Computed values

Within r2SCAN, wz-GaN:Ca,Ta with 8.33% Ca and 4.17% Ta as percentages of all cation sites (σ = 0, single SQS configuration, Ga42Ca4Ta2N48) (remark: not checked against measurements) is found to have a thickness coupling coefficient kt² of 2.7 %.
Within r2SCAN, wz-GaN:Zn,Si with 16.7% Zn and 16.7% Si as percentages of all cation sites ((0001) thin film under 0% biaxial strain, one quasirandom Ga32Zn8Si8N48 supercell) (remark: not checked against measurements) is found to have a thickness coupling coefficient kt² of 1.2 %.